Simulation summary

According to PBEsol on HSE06 geometries, a vacancy of Y in cubic Y2O3 (Ia-3) (charge +2, spin 3/2, on the Y site with 6 O at a mean 2.28 Å, about C2 symmetry, nucleus: Y with 6 O at 2.22 to 2.32 Å, 2.29 Å from the atom with the most spin, mean of 2 alike) (remark: the state is in doubt; the ground state is unsure; the isotropic part lacks core polarization) has an isotropic ⁸⁹Y hyperfine coupling a of 1.90 MHz and an axial ⁸⁹Y hyperfine coupling b (A∥ = a + 2b) of 0.06 MHz.